Task: estimate the r²SCAN+rVV10 result for SnCaSe2 in Imma.
Answer: magnetic moment 0.0 Bohr magnetons per atom

Q: What does r²SCAN+rVV10 give for TlLu2B3 in P-3m1?
A: The magnetic moment is 0.0 Bohr magnetons per atom.

Q: What does r²SCAN+rVV10 give for MnGeO7S in P-3?
A: The magnetic moment is 0.0 Bohr magnetons per atom.

Task: estimate the r²SCAN result for Hf6Zr10Al4C13S7 in P3m1.
Answer: magnetic moment 0.0 Bohr magnetons per atom

Task: estimate the r²SCAN result for Sc4Au3AgO8 in P63/mmc.
Answer: magnetic moment 0.0 Bohr magnetons per atom

Task: estimate the r²SCAN result for ordered In0.5Al0.5P in Pna21.
Answer: magnetic moment 0.0 Bohr magnetons per atom

Q: What does r²SCAN give for Sn3Sc2Ca3 in P63/mcm?
A: The magnetic moment is 0.0 Bohr magnetons per atom.

Task: estimate the r²SCAN result for Ga2ZnTi in P42/mmc.
Answer: magnetic moment 0.0 Bohr magnetons per atom

Q: What does r²SCAN+rVV10 give for Cs2PbSnBr2Cl4 in P21/m?
A: The magnetic moment is 0.0 Bohr magnetons per atom.

Q: What does r²SCAN give for ZrSe in I41md?
A: The magnetic moment is 0.0 Bohr magnetons per atom.

Q: What does r²SCAN+rVV10 give for Cs2PtAu2 in Cmce?
A: The magnetic moment is 0.0 Bohr magnetons per atom.

Q: What does r²SCAN+rVV10 give for AgLi2As in F-43m?
A: The magnetic moment is 0.0 Bohr magnetons per atom.

Task: estimate the HSEsol result for orthorhombic LuAP.
Answer: magnetic moment 0.0 Bohr magnetons per atom

Q: What does r²SCAN+U give for CuMg4O5 in P21/m?
A: The magnetic moment is 0.0 Bohr magnetons per atom.

Task: estimate the r²SCAN+rVV10 result for Hf2Si2TeSe in P4mm.
Answer: magnetic moment 0.0 Bohr magnetons per atom

Q: What does r²SCAN+rVV10 give for Zn4Co4La7LiNaB4 in I4mm?
A: The magnetic moment is 0.0 Bohr magnetons per atom.

Q: What does r²SCAN+rVV10 give for Ga2LiCsTe2S2 in C2/m?
A: The magnetic moment is 0.0 Bohr magnetons per atom.

Task: estimate the r²SCAN result for MoTaSn15Zr7O48 in P1 (remark: the magnetic order is undecided).
Answer: magnetic moment 0.0 Bohr magnetons per atom

Q: What does r²SCAN give for HfZrBeGe3Se in Cmcm?
A: The magnetic moment is 0.0 Bohr magnetons per atom.

Task: estimate the r²SCAN result for GaPtMg2 in P63/mmc.
Answer: magnetic moment 0.0 Bohr magnetons per atom

Task: estimate the r²SCANh result for Cu3VSe2S2 in Cmm2.
Answer: magnetic moment 0.0 Bohr magnetons per atom

Q: What does r²SCAN+U give for Fe6La2CaBa3O16 in P4mm?
A: The magnetic moment is 0.0 Bohr magnetons per atom.

Q: What does r²SCAN+U give for Al3FeLa4O12 in R-3c?
A: The magnetic moment is 0.0 Bohr magnetons per atom.

Task: estimate the r²SCAN result for Ta6Ca4O19 in I23.
Answer: magnetic moment 0.0 Bohr magnetons per atom

Task: estimate the r²SCANh result for HfSrN2 in P4/nmm.
Answer: magnetic moment 0.0 Bohr magnetons per atom

Q: What does r²SCAN give for Ta2Zr3N6 in P-3m1?
A: The magnetic moment is 0.0 Bohr magnetons per atom.

Task: estimate the r²SCAN result for Be3WN4 in Pmn21.
Answer: magnetic moment 0.0 Bohr magnetons per atom

Q: What does r²SCAN+rVV10 give for BiCu in Pmma?
A: The magnetic moment is 0.0 Bohr magnetons per atom.

Q: What does HSE give for LaSr2H5O in Imm2?
A: The magnetic moment is 0.0 Bohr magnetons per atom.

Q: What does r²SCAN give for ZrAg3O6 in R-3 (remark: the magnetic order is undecided)?
A: The magnetic moment is 0.1 Bohr magnetons per atom.

Q: What does HSEsol give for InZn15Cd16NTe31 in Cm?
A: The magnetic moment is 0.0 Bohr magnetons per atom.

Q: What does r²SCAN give for Al4O11As2 in P-1?
A: The magnetic moment is 0.0 Bohr magnetons per atom.